At the rVV10 level, C4H5ClN2O4 (space group P21/c) (at 3 GPa) (remark: doubtful) shows a hole mass (harmonic mean over directions) of 7.498 m_e.

According to AM05, Ta2MoAl7Co (space group Cm) (remark: doubtful: it includes the strain energy of another functional's geometry) has a formation energy of -0.24 eV per atom.